Computed values

## α-quartz SiO₂(0001) with a geminal silanol coverage of 9.7 nm⁻² after HF addition at 2.8 nm⁻², one impact of a neutral 25 eV Ar atom, incident along the normal, on a line that passes 1.49 Å from H 2.4 Å above the top and 1.65 Å from O 1.6 Å above the top, slab at 0 K, depths below the host's highest atom, negative above it
r2SCAN molecular dynamics results
remark: the total energy wasn't well conserved; one trajectory, not a mean
kinetic energy of the substrate at t = 345.2 fs: 7.07 eV
kinetic energy of the substrate at t = 385.7 fs: 5.10 eV

## Si(111), with one H on each top Si atom, after 5.2 exchanges per nm² of H for Cl, one impact of a neutral 50 eV Ar atom, incident along the normal, aimed at a point 0.1 Å from the highest Si atom, on a line that passes 0.10 Å from H 1.5 Å above the top and 0.10 Å from Si at the top, slab at 0 K, depths below the host's highest atom, negative above it
r2SCAN molecular dynamics results
remark: one trajectory, not a mean
kinetic energy of the substrate at t = 23.6 fs: 18.88 eV
kinetic energy of the substrate at t = 31 fs: 29.97 eV
kinetic energy of the substrate at t = 148.6 fs: 4.39 eV
kinetic energy of the substrate at t = 249.8 fs: 3.03 eV
kinetic energy of the substrate at t = 311.4 fs: 2.76 eV
kinetic energy of the substrate at t = 390.6 fs: 2.54 eV